Simulation summary

DD-PBE0 on HSE06 geometries predicts that Os_Al in alpha-Al₂O₃ (charge -2, spin 1/2, about C1 symmetry, nucleus: Al with 6 O at 1.79 to 2.15 Å, 2.59 Å from the atom with the most spin) (remark: this charge is never the stable one; the isotropic part lacks core polarization) has an isotropic component of the aluminum-27 hyperfine interaction of 22.0 MHz and a ²⁷Al anisotropic hyperfine constant b (A∥ = a + 2b) of 2.62 MHz.
optB88-vdW//rev-vdW-DF2 predicts that the reaction Rh(acac)3* + O* → Rh(CH3C(O)CHC(CH2)O)(acac)2* + OH* on Rh(100) (acac: acetylacetonate) (remark: this method puts whole depositions too far uphill) has a ΔE_rxn (species adsorbed separately) of -1.87 eV.
optB88-vdW//rev-vdW-DF2 predicts that adsorbed H₂ on Al₃Sc(111) (mixed Al/Sc termination, Cl precoverage 8.6 nm⁻²) (1.16 nm² cell) (remark: the same calculation in rev-vdW-DF2 missed its lab check on clean surfaces) has a ΔE_ads (negative for stable adsorption) of -0.08 eV.
r2SCAN gives GaN:Ca,Si (16.7 and 16.7 cat%, respectively), layered hexagonal structure with the layers fixed flat (clamped to the wurtzite phase's (0001) plane at -2% biaxial strain, one quasi-random Ga32Ca8Si8N48 cell) (remark: not checked against measurements) an a-axis length of 3.176 Å and a unit-cell parameter c of 5.826 Å.
RPBE + harmonic transition-state theory on rescaled r²SCAN geometries and vibrations predicts that I migration by the interstitial mechanism in IrO2 [P42/mnm] (in the fastest direction, along [001], under 1 bar of I2, as if the solution stayed dilute and no compound formed) (remark: not checked against measurements; the small cell strains the interstitial, raising its energy; in at least one functional the barrier is too small to resolve; reaching this path from the most stable site may cost more) has a log₁₀ of the permeability Φ (atoms m⁻¹ s⁻¹) at 100 °C of -103.6, a log₁₀ of the permeability Φ (atoms m⁻¹ s⁻¹) at 400 °C of -50.0 and a log₁₀ of the permeability Φ (atoms m⁻¹ s⁻¹) at 800 °C of -25.1.
r2SCAN predicts that InGaZnO₄ in the R3m structure with 25% Sb occupancy of the Ga positions (dopant density 3.1×10²¹ cm⁻³) (crystal with Ga and Zn in separate layers, periodic array of neutral dopants, at the undoped r2SCAN lattice, site symmetry m, no spin-orbit coupling) (remark: not checked against measurements; other states lie between the host-like edges) has a calculated change in the gap between the host-like VBM and CBM on doping of 0.961 eV.
r²SCAN+rVV10 with HSE06 band edges gives Si_Te in ordered Mg₀.₇₅Cd₀.₂₅Te [P-43m] (an ordered alloy) (remark: a further charge may be stable) a lowest stable charge state of -2 e.
r²SCAN-D4/SMD//B3LYP-D4 with no outer waters predicts that the aqueous conversion of [Mn(C2H6O7P2)(H2O)4]⁺ (octahedral, quintet, ligand bound by 2 phosphoryl O, protonated at alcohol O and phosphoryl O ×2) to [Mn(C2H7O7P2)(OH)(H2O)3]⁺ (octahedral, quintet, ligand bound by 2 phosphoryl O, protonated at alcohol O and phosphoryl O ×3) (balanced by liquid water; ligand, in any protonation state: 1-hydroxyethane-1,1-diphosphonate) (remark: not checked against measurements) has a standard ΔG at 25 °C of 3.7 kJ/mol.
LAK on r²SCAN geometries gives an O atom (bonded to 2 In and 2 Zn; 3.17 Å from the defect) at an O vacancy with one H 3.5 Å away (charge -1; as H on metal; the missing O was bonded to 1 In and 3 Zn; the metals nearest to the vacant site are Zn at 1.5 Å, Zn at 2.0 Å, Zn at 2.1 Å, In at 2.1 Å and In at 3.5 Å) in amorphous In-Zn oxide (In:Zn = 1:3) (remark: such values missed their lab check; a learned potential made the glass; it may ionize in a larger cell; metals trap two of the electrons, and in HSE06 such forms are almost never as stable as charge +1; the sign means little, as η is near 1) a C_Q (e²qQ/h) of ¹⁷O of -2.14 MHz.
r²SCAN on r²SCAN+rVV10 geometries gives a C atom (bonded to 2 H and C, and to 3 Mo of the surface; one of 2 alike) of intact adsorbed (2,4-dimethylpentadienyl)(ethylcyclopentadienyl)ruthenium on bare Mo(110) surface (coverage 0.89 per nm²) (remark: partly dissociated, with a bond stretched by over 18%) a ground-state q_Bader(C) of -0.49 e, a Bader charge on C in the core-hole state, including the charge of the hole of -1.24 e, a gain in QTAIM electron population of the adsorbate due to the core hole (exaggerates the charge transfer) of 0.78 and a range of initial-state C 1s core-level shifts among like atoms (max − min) of 0.12 eV.
CCSD(T)//ωB97X-D3(BJ) gives the gas-phase dissociative ionization e⁻ + AlCl(SMe) → AlCl + SMe⁺ (rearranged) + 2 e⁻ (remark: not checked against measurements) a thermodynamic threshold (T = 0 K) of 9.63 eV.
RPBE on r²SCAN geometries gives solute Sc atoms in Au [Fm-3m] (remark: the same calculation in r2SCAN missed its lab check on differences between solutes) an equilibrium activation enthalpy of vacancy-assisted diffusion, with its most stable site as the zero of energy of 1.13 eV.
r2SCAN predicts that an In atom (bonded to 4 O and 1 H; to 5 O without the defect; 2.20 Å from the defect) at an O vacancy holding one H (charge -1; as H on metal; the missing O was bonded to 3 In and 1 Ga; nearest metals Ga at 2.0 Å, In at 2.3 Å, In at 2.3 Å, In at 2.4 Å and Ga at 2.8 Å) in amorphous oxide with a metal composition of In:Ga:Zn = 2:3:1 (remark: not checked against measurements; a learned potential made the glass; it may ionize in a larger cell; metals trap two of the electrons, and in HSE06 such forms are almost never as stable as charge +1; includes a lasting rearrangement of the glass; without the cell's charged background, about 0.2 eV higher per unit of positive charge; with the core hole its sign may differ) has an initial-state contribution to the In 1s binding energy shift from the average over In atoms in the defect-free film of -0.06 eV and an In 1s binding energy shift in the initial-state approximation, relative to the same atom without the defect of 0.24 eV.
ωB97M-V/C-PCM//B3LYP-D4 predicts that Si-Cl bond cleavage in Si(SiH₃)₃-Cl (cluster model of halogen-etched Si) by aqueous OH⁻ (4 further explicit waters, etchant at 1 mol/L, associative path) (remark: this method missed its lab check; rough, as its top isn't a saddle) has an effective activation Gibbs energy at 25 °C (maximum rise above the lowest preceding minimum, reactants included) of 31.4 kJ/mol and a log10 of the per-bond transition state theory rate in s⁻¹ at 25 °C in 1 M etchant of 7.3.
HSE06 predicts that Os on Al's site in wurtzite AlN [P63mc] (charge 0, spin 1/2, about Cs symmetry, nucleus: Os with 4 N at 2.00 to 2.14 Å, part of the defect and with the most spin) (remark: transition-metal guests' couplings missed their lab check; much of the isotropic part may be the PAW potential's error; the PAW potential made test molecules' isotropic parts too large; the orbital term is left out, and may be large; the isotropic part lacks core polarization; in a test radical the isotropic part was over 25% off the all-electron value) has an A_iso(¹⁸⁹Os) of -149 MHz.
ωB97M-V//ωB97X-D3(BJ) gives the gas-phase dissociative electron attachment e⁻ + GaCl2(hfac) → GaCl(hfac) + Cl⁻ (hfac: hexafluoroacetylacetonato) (remark: not checked against measurements) a thermodynamic threshold (T = 0 K) of 0.80 eV.
r²SCAN molecular dynamics predicts that the recoil ejection of Ga from the surface of reconstructed amorphous InGaZnO₄ with OH (kick along the outward normal to the Ga atom, which has 4 Ga-O bonds to the surface and lies 1.74 Å below the highest atom, 1.16 nm² cell at 0 K, one trajectory after a recoil of 16.41 eV) (remark: a learned potential made the glass) has a height gained by the gallium atom after 70.52 fs of 3.51 Å, a height gained by the gallium atom after 87.02 fs of 4.04 Å, a height gained by the gallium atom after 105.02 fs of 4.54 Å, a height gained by the gallium atom after 124.52 fs of 5.00 Å and a height gained by the gallium atom after 148.52 fs of 5.51 Å.
PBEsol gives SiO₂ [P4₁2₁2] (α-cristobalite structure, in shear on (011) along [100], other stresses relaxed) (remark: the same calculation in r2SCAN missed its lab check; in r2SCAN an instability sets in before the peak) an ideal shear strength (ISS) taken as the first peak in true stress of 16.6 GPa.
r2SCAN gives one additional La atom in an amorphous SiO₂ network carrying one OH group per six Si atoms (charge +1, mean over cells) (remark: the glass is a bond-switching model; a saddle is unconfirmed) a strain energy of the glass at the transition state of migration of 9.04 eV.
harmonic transition-state theory on optB88-vdW//rev-vdW-DF2 predicts that Cl loss from SiCl₄* to give SiCl₃* and Cl* on the Si-terminated (111) facet of CoSi₂ already carrying 5.4 Co adatoms per nm² (1.12 nm² cell) (remark: the same calculation in rev-vdW-DF2 missed its lab check on clean surfaces' barriers; the program warned about an electronic state; the saddle is mainly another motion than the bond's breaking; may be too fast, as any rise to the separated fragments isn't counted) has a log10 of the forward rate coefficient in s⁻¹ at 200 °C of 9.7, a log10 of the forward rate coefficient in s⁻¹ at 300 °C of 10.2, a log10 of the forward rate coefficient in s⁻¹ at 400 °C of 10.6 and a base-10 logarithm of the reactive sticking coefficient at 300 °C of 0.0.
HISS predicts that Se on O's site in monoclinic ZrO2 [P21/c] (on the O site with 4 Zr neighbours at a mean 2.21 Å, net spin 0 μB at charge +4 and 1 μB at charge +3, in a metastable form at charge +3) (remark: it has rearranged away from the named sites; one charge is never the lowest (negative U); the host also self-traps holes; such values missed their lab check) has a vertical emission energy for radiative capture of a hole by the defect in charge state +3 of 1.04 eV and a vertical valence-band-to-defect transition energy, initial charge +4 of 5.42 eV.
r²SCAN on r²SCAN+rVV10 geometries predicts that 2H-phase MoSe₂ (P63/mmc) with 4.17% Os-for-Mo substitution (dopant concentration 6.7×10²⁰ cm⁻³) (bulk layered crystal, periodic array of neutral dopants, at the undoped r2SCAN+rVV10 lattice, site symmetry mm2, no spin-orbit coupling) (remark: not checked against measurements; another form is close in energy, and other methods may prefer it) has a K→H conduction valley energy at fraction 0.25 relative to the conduction band edge (undoped host) of 0.179 eV, a change upon doping in the energy offset from the CBM of the conduction valley at fractional position 0.25 on the path from K to H of 0.036 eV, an energy depth of the K valence valley under the valence band edge, undoped host of 0.323 eV and a doping-induced change in the depth of the K valence valley below the VBM of -0.026 eV.
HSE06 at r²SCAN's lattice predicts that Li on Ga's site in wurtzite GaN [P63mc] (charge -2, C3v symmetry, local vibrational mode: the 3rd highest of 7, 2-fold degenerate, in a phonon gap) (remark: its lab check passed, but had no case like this) has a harm. freq. of 503 cm⁻¹.
RPBE//rev-vdW-DF2 gives HI* → H* + I*, NiAl(110), Al/Ni-terminated, 7.5 I·nm⁻² pre-adsorbed (0.94 nm² cell) (remark: the layer rearranges into a higher form than its reference, and a lower one may exist; the barrier may be too high, as the path starts above the reactants' lowest state) a reverse activation barrier from the separately adsorbed products of 0.72 eV.
r²SCAN+rVV10 gives cubic zinc-blende Zn₀.₆₇Mg₀.₃₃O with Ga substituted on 4.17% of the cation sites and 2.08% of the cation sites left vacant for charge compensation (stress-free, one quasi-random Zn29Mg16Ga2O48 cell) (remark: not checked against measurements) an a-axis length of 4.542 Å.
r²SCAN on r²SCAN+rVV10 geometries predicts that the reaction Ta-N + HCl → Ta-Cl + H-N of one molecule with one Ta-N bond in amorphous Ta3N5 (at one 1.92 Å bond picked for a low transition state, with the attacked Ta bonded to 5 N, and the leaving N to 3 Ta at angles of 104° and 141° to the bond) (remark: the same calculation in r2SCAN+rVV10 missed its lab check on reaction energies; a learned potential made the glass; other bonds change too; the search is unsure in glasses with a metal; the molecule falls apart with no barrier; the attacked bond doesn't fully break) has a net reaction energy E_rxn (reference: molecule in vacuum and empty glass matrix, negative values favorable) of 0.55 eV.
HSE06 on r²SCAN geometries gives an O atom (bonded to 2 In and 2 Ga; 3.84 Å from the defect) at interstitial H (charge -1; as H on metal; nearest metals Ga at 1.7 Å, In at 2.0 Å, Ga at 2.6 Å, In at 3.6 Å and Ga at 3.7 Å) in amorphous In-Ga-O with In:Ga = 3:1 (remark: such values missed their lab check; a learned potential made the glass; usually not the lowest form at this charge) a C_Q (e²qQ/h) of ¹⁷O of -3.15 MHz.
HSE06 predicts that interstitial H in amorphous In-Ga-Sn-Zn oxide (In:Ga:Sn:Zn = 2:1:1:2) (145-atom sample no. 5) (remark: a learned potential made the glass; not checked against measurements; the RPA puts such levels lower in energy) has an E_CBM − ε(+1/-1) for the lowest-energy site at each q (hydride only at q = -1) of -1.13 eV and a defect level +1/-1 below E_C (positive = below the CBM), with each charge state at its minimum-energy site of -0.58 eV.
LAK on r²SCAN geometries predicts that an O atom (bonded to 3 Ga and 1 Zn at 1.82 to 2.14 Å) in amorphous In-Ga-Zn oxide (In:Ga:Zn = 1:4:1) (defect-free, quenched sample 5) (remark: such values missed their lab check; a learned potential made the glass) has a C_Q (e²qQ/h) of ¹⁷O of -2.96 MHz.
HSE06 gives the In_Ge-N_Ge associate in Ge (at the measured lattice, charge -1, spin 1/2, about C3v symmetry, nucleus: Ge with 4 Ge at 2.45 to 2.46 Å, 8.27 Å from the atom with the most spin, mean of 6 alike) (remark: the cell is far too small for this state; sensitive to the k-mesh; the isotropic part lacks core polarization) a ⁷³Ge hyperfine principal value A_1 (ordered by increasing magnitude) of -13.4 MHz, an intermediate-magnitude principal value of the ⁷³Ge hyperfine tensor of -13.6 MHz and a ⁷³Ge principal hyperfine coupling constant (largest in magnitude) of -14.3 MHz.
rev-vdW-DF2 gives TaBr* decomposition into Ta* and Br* on the Al-terminated (110) surface of Al₃Ta precovered with 9.3 C atoms per nm² (1.4 nm² cell) (remark: the layer has a lower arrangement that the search missed; the surface itself rearranges; the search may have missed a lower arrangement of the layer; may include a further rebuilding of the surface) a breaking Ta-Br bond distance at the TS of 4.05 Å, a magnitude of the imaginary vibrational wavenumber at the saddle point, slab kept rigid of 28 cm⁻¹, a net adsorbate charge at the transition state from Bader analysis of 0.66 e and a ZPE correction to E_a,fwd of -0.01 eV.
r2SCAN gives Hᵢ in cubic Y₂O₃ [Ia-3] (net spin 0 μB at charge +1 and 1 μB at charge 0) (remark: one charge is never the lowest (negative U); such energies were too low in their lab check) an E_opt (vertical), electron photoionization to the conduction band from charge 0 of 1.66 eV.